Calculated properties

Compound	Symmetry	System	Method	Remark	Result
D023 MnPd3	-	magnetic moments reversed on every other (001) plane	PW91	doubtful	N(E) within ~0.4 eV of EF 0.736 states/eV per atom
WMo2TiSe8	P-6m2	-	PBE+D3(BJ)	-	N(E) within ~0.4 eV of EF 0.188 states/eV per atom
W2MoReSe8	P3m1	at 4 gigapascals	GFN1-xTB (tight binding)	-	N(E) within ~0.4 eV of EF 0.284 states/eV per atom
W3ReS8	Pmm2	-	GFN1-xTB (tight binding)	doubtful: it relaxed to a cell whose proportions differ from the given one's by over 8%	N(E) within ~0.4 eV of EF 0.206 states/eV per atom
NbW3S7Se	Cm	-1% uniaxial strain along [100]	GFN1-xTB (tight binding)	-	N(E) within ~0.4 eV of EF 0.324 states/eV per atom; strain energy per atom 0.387 meV/atom; tension-positive uniaxial stress -0.714 GPa
Co3Cu4Al5	Cmm2	-	DFT-LDA	-	N(E) within ~0.4 eV of EF 0.552 states/eV per atom; spin polarisation in the vicinity of the Fermi level -25.42 %; highest spin moment of any atom 1.252 μ_B
AgCu11Al4	P-4m2	biaxial ε∥ = +1%, (001) plane	GGA-PBE	-	N(E) within ~0.4 eV of EF 0.311 states/eV per atom; half-trace of the in-plane stress tensor (compression negative) 0.989 GPa
V3PtZn8	P4/mmm	-	DFT-LDA	not the ground state	N(E) within ~0.4 eV of EF 0.698 states/eV per atom; highest spin moment of any atom 0.000 μ_B
VNbO4	Pmmm	NM calculation	GGA-PBE	-	N(E) within ~0.4 eV of EF 0.787 states/eV per atom; ΔE with respect to the FM-initialized state 272.9 meV per V atom
RuMn3O8	Pm	-	GGA-PBE	not the ground state; doubtful	N(E) within ~0.4 eV of EF 0.235 states/eV per atom; spin polarisation in the vicinity of the Fermi level 35.96 %; highest spin moment of any atom 2.782 μ_B
PdNi5Al6	C2/m	-	GGA-PBEsol	-	N(E) within ~0.4 eV of EF 0.407 states/eV per atom
PdAu4Cu3Sn4	C2/m	under uniaxial strain of -1.6% in the [010] direction	WC	-	N(E) within ~0.4 eV of EF 0.353 states/eV per atom
CdNb2Se6	P4_2/mnm	-	rSCAN	-	N(E) within ~0.4 eV of EF 0.281 states/eV per atom
As	Pm-3m	-	r2SCAN meta-GGA	-	N(E) within ~0.4 eV of EF 0.389 states/eV per atom
ordered TiSi0.625Ge0.375	P2/m	ε_biax = +4.5% in the (001) plane, all other strains zero	r2SCAN meta-GGA	-	N(E) within ~0.4 eV of EF 0.578 states/eV per atom
Cu2Ga2HfSnO8	Imm2	-	WC	-	N(E) within ~0.4 eV of EF 0.301 states/eV per atom; spin polarisation in the vicinity of the Fermi level -36.89 %; highest spin moment of any atom 0.177 μ_B